{"formula": "C14H24", "sg": "C2/m", "case": "(11-1) surface", "xc": "r2SCAN+rVV10", "surface energy per unit area [J m-2]": 0.07}
{"formula": "Fe2WO6(201) surface", "sg": "P42/mnm", "xc": "r2SCAN+U", "surface energy per unit area [J m-2]": 1.02}
{"formula": "Co4Cr2O9", "sg": "P321", "case": "(0001) surface", "xc": "r²SCAN", "surface energy per unit area [J m-2]": 1.83}
{"formula": "K2SiS4", "sg": "C2/c", "xc": "r²SCAN", "bulk elastic modulus [GPa]": 16}
{"formula": "Ti3SnO7", "sg": "P21/m", "xc": "HSE06", "net spin moment [μ_B/atom]": 0.00}
{"formula": "ZnGa2GeN4", "sg": "Pc", "xc": "r²SCAN", "mass per unit volume [g cm⁻³]": 6.07, "energy relative to competing phases [meV/atom]": 7, "cohesive energy Ec [eV per atom]": 4.23}
{"formula": "Zn2AlAsSe2", "sg": "Cmc21", "case": "carriers: electrons", "xc": "a model fitted to full electron-phonon transport (PBEsol, on bands fitted to HSE06's)", "peak directionally averaged thermoelectric power factor for electrons, predicted by a model fit to full matrix elements [μW/(cm K²)]": 6.8}
{"formula": "Sn3Se4", "sg": "R-3m", "case": "(0001) surface", "xc": "r2SCAN+rVV10", "workfunction [eV]": 5.30}
{"formula": "Rb2BaPb2UO9", "sg": "P-3c1", "case": "temperature: 900, bands: hse06, carriers: electrons, doping: 19", "xc": "AMSET without the carriers' screening of phonons (r2SCAN's bands fitted to HSE06's, with spin-orbit coupling)", "AMSET-predicted Seebeck coefficient α at 900 K for 10¹⁹ cm⁻³ electron doping [uV/K]": -379, "peak n-type thermoelectric power factor S²σ at 900 K from AMSET [μW/(cm K²)]": 5.0, "peak n-type thermoelectric power factor S²σ at 900 K along the most favorable axis, from AMSET [μW/(cm K²)]": 7.9, "n-type power factor anisotropy at 900 K (AMSET, best-axis peak over worst-axis value at the same doping)": 267.1, "ZT at optimal n-type doping (T = 900 K, assumed κL)": 0.25}
{"formula": "LaAsSe", "sg": "Pnma", "case": "temperature: 600, bands: hse06, carriers: holes, doping: 19", "xc": "AMSET without the carriers' screening of phonons (r2SCAN's bands fitted to HSE06's, with spin-orbit coupling)", "AMSET-calculated hole mobility μh at 600 K [cm²/Vs]": 2, "AMSET-calculated p-type mobility at 600 K along the axis with the second-highest mobility [cm²/Vs]": 2, "polar optical phonon (POP) fraction of intrinsic hole scattering at 600 K [%]": 83, "polar optical phonon scattering rate of holes in the pure crystal at 600 K [per ps]": 289.0, "μh (p = 10¹⁹ cm⁻³, 600 K, AMSET) [cm²/Vs]": 2, "electrical conductivity σ computed with AMSET for 10¹⁹ cm⁻³ hole doping at 600 K [S/cm]": 3}
{"formula": "Fe6Si6H", "sg": "P3", "case": "double counting: fixed, bands: r2scan, kelvin: 600", "xc": "r2SCAN+DMFT at 600 K with a fixed double counting", "sensitivity of the electrical resistivity to a factor-of-ten decrease in the assumed scattering rate [%]": 31, "κe(600 K) from paramagnetic DMFT [W/(m K)]": 2.5}
{"formula": "LaNiP", "sg": "P63/mmc", "xc": "r²SCAN", "bulk elastic modulus [GPa]": 114}
{"formula": "PdBr2 (palladium(II) bromide)", "sg": "Pnnm", "case": "temperature: 600, bands: hse06, carriers: electrons, doping: 19", "xc": "AMSET without the carriers' screening of phonons (r2SCAN's bands fitted to HSE06's, with spin-orbit coupling)", "Fröhlich scattering rate for electrons in the pristine material at 600 K [per ps]": 124.2, "AMSET-predicted Seebeck coefficient α at 600 K for 10¹⁹ cm⁻³ electron doping [uV/K]": -648}
{"formula": "ZnSb2", "sg": "P41212", "case": "temperature: 300", "xc": "r²SCAN", "LTC in the direction of easiest heat flow at 300 K from the phonon Boltzmann equation at the r2SCAN level [W/(m K)]": 7.07, "directionally averaged lattice thermal conductivity κl at 300 K for a monoisotopic composition (Peierls–Boltzmann equation, r2SCAN) [W/(m K)]": 6.52, "proportion of heat-carrying phonon scattering due to four-phonon interactions in an r2SCAN BTE calculation at 300 K [%]": 8.4, "phonon MFP at 50% of cumulative κL at 300 K from the Boltzmann transport equation with r2SCAN [nm]": 185.1, "lattice contribution to the thermal conductivity along a at 300 K (Boltzmann transport, r2SCAN functional) [W/(m K)]": 7.07, "b-axis κl at T = 300 K obtained by solving the BTE with the r²SCAN functional [W/(m K)]": 7.07}
{"formula": "Ta2ReAu3", "sg": "P4/mmm", "xc": "r²SCAN", "cell volume per atom [Å^3/atom]": 17.0}
{"formula": "CaLa4Ti4O15", "sg": "P-3c1", "xc": "GGA-PBEsol", "elastic shear modulus [GPa]": 81, "E [GPa]": 210}